DFT results

free-standing (101) slab of tetragonal (P42/nmc) ZrO₂ with 6 cation layers, indexed on a 3.6 × 3.6 × 5.2 Å cell, bare, doped with 1 Nb for Zr and 1 N for O per 45 Å² cell, dopants in the outermost cation layer by PBEsol on r²SCAN+rVV10 geometries (remark: the same calculation in r2SCAN+rVV10 missed its lab check) => segregation energy from the film center, negative if favorable -0.277 eV per Nb